Calculated properties

| Crystal | Space group | System | Method | Remark | Result | experiment |
|---|---|---|---|---|---|---|
| intermetallic HfPt₂Cu(001) slab | Pmmn | - | the study of adsorption in HSE06+D4 (starting from r²SCAN's structures) | - | adsorption energy of CO by HSE06+D4 -1.02 eV | - |
| Ta4AlC3 | P63/mmc | interstitial N | r2SCAN | - | binding energy of one added N atom 1.89 eV; volume that one added N atom takes up 1.8 Å³; change of the cell's net moment with one N atom added 0.00 μB | - |
| intermetallic Sr₃CuAu₂(001) slab | Pnma | - | r²SCAN+rVV10 | - | surface energy 0.69 J/m² | - |
| intermetallic Pr₂Co₂Al(112) slab | Immm | NM calculation | PBEsol | - | work function 3.27 eV | - |
| intermetallic Ba₃Ir₄In₄ | I4̄3m | - | r2SCAN | - | net magnetic moment 0.00 μB per atom | - |
| anatase-type TaON | - | - | r²SCAN+rVV10 | - | net magnetic moment 0.00 μB per atom | - |
| Lu4SnN3 | P63/mmc | - | r2SCAN | - | bulk modulus 140 GPa | - |
| Ba₂CuO₂Br | R3̄m | - | r2SCAN | - | net magnetic moment 0.00 μB per atom | - |
| rock-salt HfN(100) slab | Fm3̄m | - | RPBE | - | adsorption energy of whole H2O in RPBE -0.44 eV | - |
| ordered Sr₀.₇₅Ca₀.₂₅O | Pm3̄m | - | PBE0, of the electrons alone, at long wavelengths | - | refractive index 1.832; birefringence 0.000 | - |
| Zn2SiO4 | I-42d | Bi on Si's site | r²SCAN, against HSE06's band edges | - | defect's donor level, below the conduction-band bottom 2.50 eV; defect's acceptor level, above the valence-band top 3.18 eV; defect's deepest level, from the nearer band edge 2.24 eV | - |
| BaPtTeO₆(0001) slab | P312 | - | r2SCAN | - | ionization potential 3.20 eV | - |
| Rb2B2Se7 | C2/c | - | HSE06 | - | theoretical least direct gap 2.89 eV; theoretical band gap with spin-orbit coupling 2.80 eV | - |
| calcium bismuth oxide (Ca₇Bi₃O₂) | Cmmm | - | r²SCAN+rVV10 | - | density 5.30 g/cm³; energy above competing phases 114 meV/atom; cohesive energy 4.10 eV/atom; states at Fermi level 0.32 per eV per atom | - |
| GeAs₂ | Pbam | - | DD-r²SCANH with spin-orbit coupling | - | theoretical band gap 1.35 eV | band gap = 1.06 eV (orthorhombic GeAs2 type) |
| tantalum telluride (TaTe₅) | Cmcm | - | r²SCAN+D4 | - | density 7.04 g/cm³; energy above competing phases 65 meV/atom; states at Fermi level 0.43 per eV per atom | - |
| Zr3W(P2O7)4 | P1 | - | HSE06 | - | theoretical least direct gap 1.93 eV | - |
| Cu2HfGa | P63/mmc | - | r2SCAN | - | root-mean-square Fermi velocity 4.91 10⁵ m/s; plasma frequency along a 4.12 eV; plasma frequency along b 4.12 eV; plasma frequency along c 3.77 eV | - |
| NaLa(CO₃)₂ | Pmc2₁ | - | r²SCAN+rVV10 | - | net magnetic moment 0.00 μB per atom | - |
| strontium molybdenum nitride (Sr₅Mo₂N₇) | P1̄ | - | r2SCAN | - | shear modulus 35 GPa; Young's modulus 90 GPa | - |
| Ti₂GeO₆ | P3̄1m | - | r²SCAN+U+rVV10 | - | net magnetic moment 0.00 μB per atom | - |
| aluminum vanadium oxide (AlVO₃) | R3̄ | start: r²SCAN | DFT (r²SCAN) | - | band gap of the r2SCAN run from which G0W0 starts 0.82 eV | - |
| ordered In₀.₅Ga₀.₅AlO₃ | C2/c | - | r2SCAN | - | formation energy -2.54 eV per atom | - |
| hafnium tin oxide (HfSnO₄) | P2/c | - | HSE06 | - | theoretical least direct gap 5.25 eV | - |
| magnesium beryllium telluride (MgBeTe₂) | I4̄2d | - | HSE06 with spin-orbit coupling where it matters, averaged at 300 K, over all directions | - | mean hole mass in HSE06 0.62 mₑ | - |
| copper magnesium gallium sulfide (CuMg₂GaS₄) | I4̄ | elements: metals | r2SCAN | - | energy of the cheapest swap of two unlike atoms 0.30 eV | - |
| molybdenum nitride (MoN₂) | P6̄m2 | Liᵢ | r2SCAN | - | volume that one added Li atom takes up 5.2 Å³; change of the cell's net moment with one Li atom added 0.00 μB | - |
| thulium tantalum germanide (TmTaGe) | P4/nmm | - | r2SCAN | 4f moments left out | largest atomic moment 0.18 μB; magnetisation 0.12 T; size of the spin polarisation at Fermi level 31 % | - |
| SrMgAg2 | P63/mmc | - | r²SCAN+rVV10 | - | volume 25.5 Å³ per atom | - |
| intermetallic Th₄Pd₁₅Tl | P4/mmm | - | r2SCAN | - | bulk modulus 146 GPa | - |
| K3V5O14 | P31m | - | r2SCAN | - | shear modulus 21 GPa; Young's modulus 54 GPa | - |
| bismuth indium telluride (BiIn₄Te₃) | I4/mmm | (001) surface | r²SCAN+rVV10 | - | surface energy 0.40 J/m² | - |